Formula  System  Functional  Remark  Quadrupole coupling C_Q of ¹⁷O [MHz]
melt-quenched amorphous InGaZnO₄ (quench rate 270 K/ps)  O atom (bonded to 1 In and 2 Ga at 1.81 to 2.13 Å), pristine, quenched model 1  HSE06 on r²SCAN geometries  such values missed their lab check; a learned potential made the glass  5.88